{"formula": "tetrapotassium hexaniobate", "sg": "Pna21, orthorhombic", "xc": "PBE+D3", "heat of formation [eV/atom]": -2.6}
{"formula": "InKSe2", "sg": "C2/c, monoclinic", "xc": "r2SCAN", "heat of formation [eV/atom]": -1.1}
{"formula": "lithium perchlorate", "sg": "Pnma, orthorhombic", "lab value": "formation enthalpy -380.7 kJ/mol (298 K)", "xc": "PBEsol", "heat of formation [eV/atom]": -0.7}
{"formula": "BeSO4", "sg": "I-4", "lab value": "formation enthalpy -288.05 kcal/mol, or -2.0818 eV/atom (α, 298 K)", "xc": "vdW-DF2", "heat of formation [eV/atom]": -1.9}